Calculated properties

| Formula | Space group | Case | Theory | Remark | E_vac − EF [eV] |
|---|---|---|---|---|---|
| (11-20)-oriented ordered Ge₀.₅Si₂.₅C surface | #156 | 5.0 Å thick film | HSE06 | doubtful: this k-mesh is coarse for a metal | 5.3 |